First-principles data

## Fe3Ga, (110)-oriented film, about 8 Å thick
revPBE results
net magnetic moment μ: 1.71 μ_B/atom

## PdNi (space group P-6m2), (11-20) surface, 9.3 Å film
r²SCAN results
net magnetic moment μ: 0.60 μ_B/atom